Simulation summary

With B3LYP-D4/C-PCM, we obtain for the oxidation by H2O2(aq) combined with F⁻ of the silicon-germanium bond in the Si(GeH3)3-GeH3 cluster used to model SiGe (3 further explicit waters, etchant at 1 mol/L, its parts already together, multistep oxidation) (remark: this method missed its lab check; ωB97M-V's barriers for Ge and SiGe are far above those from measured etch rates) a free-energy increase ΔG at 25 °C between the two states identified by ωB97M-V as setting the barrier of 109.6 kJ/mol.